Formula & Symmetry & Case & Theory & Remark & Result \\
\hline
HfF$_{4}$ in amorphous form & - & top Hf atom (originally bonded to 6 F) carrying 4 CH3 (the surface has 4 F fewer), A = 1.39 nm² per surface cell & r2SCAN+rVV10 & one site of one small amorphous model & Bader net atomic charge (NAC) of Hf 2.44 e; combined Bader charge of the ligands -2.07 e; outward atomic displacement of Hf 0.43 angstrom; shortest Hf–surface bond length 2.19 angstrom; number of remaining Hf–surface bonds 2 \\
interstitial N at the Σ3 (112)[1-10] symmetric tilt grain boundary in CsCl-type NiAl & - & 4.98 solute atoms per nm² & LAK + Landauer transport & the same calculation in r2SCAN missed its lab check on pure metals' clean boundaries & Δγ$_{GB}$ (specific resistance change from the clean GB) 0.646 fΩ m²; area-specific resistance 0.951 fΩ m²; R̄ 49.8 %; Landauer conductance per unit area 0.5238 ×10¹⁵ S/m² \\
AsH$_{3}$ on clean monoclinic ZrO$_{2}$(-111) & - & molecular adsorption, coverage 0.75 nm⁻² & r2SCAN+rVV10 & - & d$_{min}$(As_ads-Zr_surf) 3.02 angstrom; largest change in arsenic-hydrogen bond length on adsorption -0.013 angstrom \\
wurtzite GaN & P6$_{3}$mc, hexagonal & H$_{i}$–Li$_{Ga}$ pair, charge -1, C3v symmetry, local vibrational mode: the 2nd highest of 6, a bend or wag of H across its bond to N, 2-fold degenerate & DFT-r2SCAN & - & harmonic isotope shift for ⁷Li → ⁶Li substitution at the defect Li site 4.3 cm-1 \\
Sb-substituted β-Ga$_{2}$O$_{3}$ (C2/m, Sb on Ga sites, Sb/(Sb+Ga) = 4.17 at.%, 1.6×10²¹ cm⁻³) & - & neutral dopant in a periodic supercell, site coordinated by 6 O, undoped r2SCAN lattice parameters, C$_{s}$ site symmetry, without SOC & LAK on r2SCAN geometries & not checked against measurements; another form is close in energy, and other methods may prefer it & conduction electron group velocity as a fraction of the undoped band's at the filling level for one electron per dopant atom, corrected for folding by the dopant superlattice 0.94; retained spectral weight (unfolded conduction band, at the level for 1 electron/dopant) 81 %; relative Sb weight in conduction-band states at the one-electron-per-dopant filling level 3.5 %; CB weight on replaced host atom (undoped, at E$_{F}$ for n = N$_{dopant}$) 2.1 % \\
ScSi & Cmcm & 0.2 at.% excess Si & RPBE + transition-state theory with r2SCAN vibrations & the same calculation in r2SCAN missed its lab check on diffusion in compounds; a lower path may exist & Arrhenius activation energy of the a-axis net-transport diffusion coefficient (not the tracer one) of Sc at 300 °C 2.00 eV; log₁₀ of the a-axis Sc diffusivity for net mass transport (not the tracer diffusivity) in cm²/s at 100 °C -32.5; log₁₀ of the a-axis Sc diffusivity for net mass transport (not the tracer diffusivity) in cm²/s at 300 °C -23.0; log₁₀ of the a-axis Sc diffusivity for net mass transport (not the tracer diffusivity) in cm²/s at 400 °C -20.4 \\
α-GeTe & R3m, rhombohedral & Ar$_{i}$ center & DFT-HSE06 & the carriers may be the host's own; a charge may not be stable; a lower state may be missing; the guest may have taken a host atom's site; spin-orbit coupling matters here, and is left out; this method missed its lab check & (-2/0) transition level above the valence band 0.49 eV; (-2/0) transition level below the conduction band 0.24 eV \\
the gas-phase dissociation RuF5⁺ → RuF4 + F⁺ & - & - & ωB97M-V//ωB97X-D3(BJ) & not checked against measurements & 0 K dissociation energy 7.57 eV \\